Eu3 I8 Pb1 (No. 156) was studied in r2SCAN+rVV10, where its net magnetic moment μ equals 1.8 Bohr magnetons per atom. Ba2 O4 Pt1 (No. 139) was studied in r2SCAN, where its net magnetic moment μ equals 0.0 Bohr magnetons per atom.